Q: What does r²SCAN+rVV10 give for the (012) ordered Hg0.5Zn0.5Se0.75S0.25 surface (space group C2)?
A: The surface energy is 0.44 J/m^2.

Q: What does r²SCAN+rVV10 give for the (112) Cs4Bi2O5 surface (space group Cmcm)?
A: The surface energy is 0.26 J/m^2.

Q: What does r²SCAN+rVV10 give for the (102) Zn2SbI surface (space group I-42d)?
A: The surface energy is 0.44 J/m^2.

Q: What does r²SCAN+rVV10 give for the (110) Ac3IrC4 surface (space group C2/m)?
A: The surface energy is 1.01 J/m^2.

Task: estimate the r2SCAN meta-GGA result for the (001) AuCd-type NbPt surface.
Answer: surface energy 2.13 J/m^2

Q: What does r2SCAN meta-GGA give for the (100) Ti3O5 surface (space group C2/m)?
A: The surface energy is 0.89 J/m^2.

Q: What does r2SCAN meta-GGA give for the (100) ordered Ba0.5Sr0.5TiO3 surface (space group Fm-3m)?
A: The surface energy is 1.17 J/m^2.

Task: estimate the r2SCAN meta-GGA result for the (110) surface of Li4Zn2GaNbS8 (space group P-42m).
Answer: surface energy 0.34 J/m^2

Q: What does r2SCAN meta-GGA give for the (100) Ca2Th3Hf5N10 surface (space group C2/m)?
A: The surface energy is 1.28 J/m^2.

Task: estimate the r2SCAN meta-GGA result for the (110) Na4Cu6Cd2As4S13 surface (space group I-42m).
Answer: surface energy 0.35 J/m^2

Q: What does r2SCAN meta-GGA give for the (001) Ba9Sn4O17 surface (space group I-4) (remark: may be polar)?
A: The surface energy is 1.00 J/m^2.

Task: estimate the r²SCAN+rVV10 result for the (10-10) KZn4Ga surface (space group P-6m2).
Answer: surface energy 0.67 J/m^2

Task: estimate the r²SCAN+rVV10 result for the (101) surface of OsIr2 (space group Immm).
Answer: surface energy 3.19 J/m^2

Task: estimate the r2SCAN meta-GGA result for the (10-10) GaAl2N3 surface (space group P61).
Answer: surface energy 2.32 J/m^2

Task: estimate the r²SCAN+rVV10 result for the (210) surface of CaSnSe2 (space group P4/mmm).
Answer: surface energy 0.55 J/m^2

Task: estimate the r2SCAN meta-GGA result for the (331) Ru2ZrAl surface (space group Fm-3m).
Answer: surface energy 2.44 J/m^2

Task: estimate the DFT (PBEsol) result for the (120) TaNb4S4 surface (space group I4/m).
Answer: surface energy 1.24 J/m^2

Q: What does r2SCAN meta-GGA give for the (011) surface of KNaAg2Zn2Si2O8 (space group P1) (remark: may be polar)?
A: The surface energy is 0.68 J/m^2.

Q: What does r²SCAN+rVV10 give for the (101) MgSnO2(OH)2 surface (space group Pm)?
A: The surface energy is 1.16 J/m^2.

Q: What does r2SCAN meta-GGA give for the (130) surface of Sc4HfSiO4(AsO4)4 (space group I41/a)?
A: The surface energy is 0.80 J/m^2.

Q: What does r2SCAN meta-GGA give for the (100) BaLaCuTiO6 surface (space group P4/mmm)?
A: The surface energy is 1.33 J/m^2.

Q: What does r²SCAN+rVV10 give for the (100) ScHfO3F surface (space group P21/c)?
A: The surface energy is 1.01 J/m^2.

Task: estimate the r²SCAN+rVV10 result for the (31-1) La4YON4 surface (space group Cm).
Answer: surface energy 1.22 J/m^2

Task: estimate the r2SCAN meta-GGA result for the (010) surface of K3AuO2 (space group Ibam).
Answer: surface energy 0.41 J/m^2

Q: What does r2SCAN meta-GGA give for the (210) surface of ZrO2 (space group Pca21)?
A: The surface energy is 1.44 J/m^2.
Measurements on ZrO2 (monoclinic, P21/c) find a mean surface energy of 3.4 J/m² (surface enthalpy, anhydrous surface, averaged over facets, calorimetry on nanoparticles).

Task: estimate the r2SCAN meta-GGA result for the (100) Sc3Rh5B2 surface (space group P4/mbm).
Answer: surface energy 2.27 J/m^2

Task: estimate the r2SCAN meta-GGA result for the (102) Mn3NiGe3 surface (space group Pnma).
Answer: surface energy 1.42 J/m^2

Task: estimate the r2SCAN meta-GGA result for the (311) Ba2Ta2O7 surface (space group Fd-3m) (remark: perhaps lowered by a distortion).
Answer: surface energy 0.67 J/m^2

Q: What does r2SCAN meta-GGA give for the (061) Nd2Ni2In surface (space group Cmmm) (treated as non-magnetic)?
A: The surface energy is 1.11 J/m^2.

Task: estimate the r2SCAN meta-GGA result for the (001) La8Sc8SbAsSe12S8Br2 surface (space group P1).
Answer: surface energy 0.63 J/m^2

Q: What does r2SCAN meta-GGA give for the (100) Sc2GeO5 surface (space group C2/c)?
A: The surface energy is 1.10 J/m^2.

Task: estimate the r2SCAN meta-GGA result for the (110) CsCuWTe4 surface (space group I-4).
Answer: surface energy 0.14 J/m^2